Relaxed structures from a DFT study of In on Zn's site next to a vacancy of Se in ZnSe (F-43m)

They can include metastable forms, forms that only their symmetry keeps from distorting, and reference structures, such as a clean host or a free molecule. Many lattices were held, and may come from another functional. Learned potentials proposed many of the starting structures, and made any amorphous part.

A supercell with the defect (1 In, 107 Se and 107 Zn atoms, charge +1), relaxed in r2SCAN:
215
Lattice="0 16.9995 0 -16.9995 0 0 0 0 16.9995" pbc="T T T"
Zn -8.485 2.843 0.002
Zn -2.832 2.83 0.001
Zn -14.122 8.502 0.006
Zn -8.499 8.497 0
Zn -2.826 14.205 0.006
In -2.286 9.031 0.557
Se -15.582 1.416 1.417
Se -9.911 1.422 1.413
Se -4.254 1.418 1.417
Se -12.745 4.244 1.412
Se -1.417 4.249 1.417
Se -7.062 4.267 1.411
Se -15.575 7.063 1.377
Se -9.913 7.078 1.416
Se -4.201 7.127 1.406
Se -12.728 9.913 1.416
Se -7.081 9.912 1.417
Se -15.59 12.742 1.433
Se -9.913 12.749 1.418
Se -4.271 12.756 1.379
Se -12.748 15.581 1.419
Se -7.086 15.585 1.411
Se -1.418 15.603 1.415
Zn -14.167 0 2.831
Zn -8.505 0.002 2.831
Zn -2.844 0.015 2.839
Zn -11.331 2.828 2.84
Zn -5.675 2.835 2.835
Zn -0.002 2.83 2.83
Zn -14.15 5.645 2.834
Zn -2.884 5.641 2.807
Zn -8.498 5.655 2.828
Zn -5.69 8.445 2.805
Zn -11.317 8.489 2.842
Zn -14.138 11.314 2.82
Zn -8.5 11.326 2.829
Zn -11.331 14.16 2.835
Zn -5.69 14.183 2.841
Zn -0.012 14.202 2.821
Zn -16.829 8.276 3.005
Zn -3.065 11.515 3.021
Se -12.751 1.412 4.249
Se -7.085 1.413 4.249
Se -15.584 4.249 4.247
Se -9.916 4.247 4.25
Se -12.753 7.082 4.246
Se -15.602 9.927 4.234
Se -12.758 12.74 4.243
Se -7.084 12.745 4.248
Se -1.401 12.735 4.236
Se -15.585 15.576 4.247
Se -9.918 15.579 4.248
Se -4.25 15.579 4.247
Se -1.416 1.416 4.251
Se -4.256 4.238 4.257
Se -7.092 7.074 4.257
Se -1.455 7.059 4.258
Se -9.914 9.915 4.252
Se -4.273 9.875 4.261
Zn -5.671 0 5.67
Zn -0.001 0.001 5.67
Zn -14.16 2.83 5.666
Zn -8.5 2.829 5.67
Zn -2.84 2.825 5.669
Zn -16.996 5.642 5.682
Zn -11.333 5.656 5.668
Zn -5.673 5.654 5.667
Zn -14.158 8.493 5.675
Zn -8.505 8.494 5.672
Zn -2.827 8.501 5.706
Zn -11.333 11.332 5.663
Zn -5.692 11.337 5.688
Zn -0.012 11.318 5.702
Zn -14.165 14.161 5.665
Zn -8.503 14.166 5.67
Zn -2.845 14.172 5.675
Zn -11.333 16.997 5.669
Se -15.582 1.413 7.08
Se -9.917 1.412 7.083
Se -4.25 1.411 7.085
Se -12.751 4.247 7.084
Se -7.085 4.247 7.088
Se -1.422 4.243 7.087
Se -15.588 7.082 7.078
Se -9.919 7.078 7.084
Se -4.254 7.077 7.084
Se -12.751 9.916 7.08
Se -7.087 9.908 7.089
Se -1.418 9.912 7.104
Se -15.586 12.744 7.078
Se -9.918 12.745 7.081
Se -4.25 12.744 7.081
Se -12.753 15.577 7.08
Se -7.084 15.579 7.082
Se -1.416 15.577 7.079
Zn -8.5 -0.001 8.502
Zn -2.831 0 8.504
Zn -16.997 2.825 8.503
Zn -11.331 2.829 8.501
Zn -5.666 2.83 8.503
Zn -14.166 5.663 8.501
Zn -8.499 5.668 8.505
Zn -2.835 5.662 8.506
Zn -16.994 8.486 8.517
Zn -11.327 8.496 8.504
Zn -5.67 8.494 8.508
Zn -14.167 11.328 8.501
Zn -8.504 11.329 8.505
Zn -2.844 11.335 8.517
Zn -11.332 14.166 8.499
Zn -5.671 14.167 8.502
Zn -0.001 14.166 8.502
Zn -14.169 16.997 8.5
Se -12.75 1.413 9.914
Se -7.083 1.415 9.916
Se -1.419 1.42 9.922
Se -15.582 4.246 9.916
Se -9.915 4.248 9.916
Se -4.249 4.249 9.922
Se -12.748 7.08 9.915
Se -7.08 7.08 9.924
Se -1.417 7.077 9.92
Se -15.582 9.915 9.917
Se -9.911 9.911 9.924
Se -4.254 9.914 9.92
Se -12.751 12.746 9.913
Se -7.083 12.746 9.916
Se -1.416 12.748 9.918
Se -15.583 15.577 9.915
Se -9.917 15.58 9.914
Se -4.25 15.581 9.915
Zn -16.997 0.001 11.326
Zn -11.33 0 11.331
Zn -5.667 0.001 11.333
Zn -14.159 2.831 11.334
Zn -8.498 2.832 11.334
Zn -2.828 2.846 11.348
Zn -11.329 5.661 11.335
Zn -5.66 5.668 11.345
Zn -0.001 5.656 11.333
Zn -14.164 8.496 11.327
Zn -8.484 8.5 11.346
Zn -2.832 8.498 11.332
Zn -11.33 11.337 11.33
Zn -5.675 11.329 11.339
Zn -0.002 11.327 11.332
Zn -14.16 14.163 11.332
Zn -8.499 14.168 11.331
Zn -2.838 14.163 11.329
Se -15.582 1.414 12.747
Se -9.915 1.415 12.75
Se -12.744 4.247 12.75
Se -15.577 7.077 12.743
Se -12.743 9.909 12.744
Se -15.583 12.745 12.75
Se -9.914 12.747 12.748
Se -4.254 12.751 12.743
Se -12.75 15.581 12.748
Se -7.084 15.584 12.749
Se -1.422 15.585 12.744
Se -4.249 1.419 12.751
Se -7.081 4.251 12.752
Se -1.42 4.268 12.771
Se -9.911 7.081 12.751
Se -4.24 7.088 12.758
Se -7.06 9.907 12.772
Se -1.417 9.915 12.751
Zn -0.031 8.448 14.144
Zn -14.146 11.331 14.143
Zn -2.884 11.299 14.146
Zn -16.996 14.182 14.142
Zn -14.165 0 14.164
Zn -8.498 0.002 14.17
Zn -2.835 0.004 14.166
Zn -11.328 2.833 14.163
Zn -5.659 2.842 14.169
Zn -0.001 2.83 14.158
Zn -14.167 5.657 14.16
Zn -8.494 5.669 14.171
Zn -2.83 5.7 14.202
Zn -11.324 8.496 14.165
Zn -5.627 8.497 14.203
Zn -8.497 11.326 14.159
Zn -11.331 14.165 14.158
Zn -5.673 14.162 14.158
Se -12.747 1.414 15.581
Se -7.079 1.421 15.582
Se -1.416 1.418 15.58
Se -15.577 4.24 15.578
Se -9.912 4.249 15.583
Se -4.24 4.255 15.589
Se -12.747 7.077 15.579
Se -7.074 7.088 15.59
Se -1.428 7.133 15.637
Se -15.571 9.875 15.561
Se -9.912 9.914 15.581
Se -4.193 9.898 15.64
Se -12.752 12.745 15.583
Se -7.089 12.752 15.578
Se -1.454 12.756 15.561
Se -15.586 15.576 15.584
Se -9.918 15.581 15.581
Se -4.253 15.581 15.58
Zn -16.792 11.536 16.755
Zn -16.992 0.015 16.988
Zn -11.325 0.003 16.997
Zn -5.67 0.005 16.997
Zn -14.163 2.825 16.997
Zn -0.029 5.642 16.951
Zn -11.324 5.662 16.998
Zn -5.633 5.694 16.998
Zn -11.317 11.338 16.991
Zn -5.687 11.298 16.951
Zn -14.15 14.178 16.993
Zn -8.503 14.169 16.996
